Computed values

reaction Ir(CH2CHCHCH2)(Cp)* → Ir(Cp)* + CH2CHCHCH2* on Ir(211) by r²SCAN+rVV10//rev-vdW-DF2 (remark: this method puts whole depositions too far uphill) => reaction energy (each species adsorbed separately) -1.88 eV
NH2 dissociation to NH + H on Ru(0001) with 5.9 preadsorbed NH per nm², supercell area of 1.02 nm² by optB88-vdW//rev-vdW-DF2 (remark: not checked against measurements; the layer rearranges into a lower form than its reference) => reaction energy (each species adsorbed separately) -0.28 eV
amorphous Al2O3 with 7.2 OH per 100 Å² of surface, reaction OH* + iPrOH → OiPr* + H2O (iPrOH = isopropanol), surface cell area 1.11 nm² by rev-vdW-DF2//r²SCAN+rVV10 (remark: not checked against measurements; one patch of a glass that a learned potential made; the slab has a lower form) => reaction energy (from the separated reactants to the adsorbed products) -0.67 eV, reaction energy (from the separated reactants to the separated products) -0.09 eV, desorption energy of the gaseous product 0.58 eV
*WOF4 + *Si → *WOF3 + *SiF on W(110) by RPBE//rev-vdW-DF2 (remark: this method puts whole depositions too far uphill) => reaction energy (each species adsorbed separately) -1.31 eV
amorphous SiO2 with 4.1 OH per 100 Å² of surface, reaction Ru(cymene)(chd) → Ru(cymene)* + chd (with further changes of bonds; Ru(cymene)(chd) = (1,3-cyclohexadiene)(p-cymene)ruthenium), surface cell area 1.45 nm² by ωB97M-V//r²SCAN+rVV10 (remark: not checked against measurements; one patch of a glass that a learned potential made; the slab has a lower form) => reaction energy (from the separated reactants to the separated products, with the surface annealed) 0.70 eV
otherwise H-covered Si(110), reaction Br* + H* → HBr(g) (recombinative desorption) at two bonded surface atoms (Si-Br and Si-H), 1.25 nm² cell by HSE06-D3(BJ)//r²SCAN+rVV10 with a CCSD(T) cluster correction (remark: not checked against measurements) => reaction energy (to the separated products) 3.17 eV, reaction energy (to the adsorbed products, before desorption) 3.00 eV, desorption energy of the gaseous product 0.17 eV
SiC_ad → Cad + Si_ad on the (111) surface of Rh by optB88-vdW//rev-vdW-DF2 (remark: not checked against measurements) => reaction energy (each species adsorbed separately) -0.46 eV
reaction Al(C2H5)(hfac)* → Al(C2H5)* + hfac* on Al-terminated θ-CuAl2(001), hfac: hexafluoroacetylacetonate by RPBE//rev-vdW-DF2 (remark: this method puts whole depositions too far uphill; the surface itself rearranges) => reaction energy (each species adsorbed separately) 0.43 eV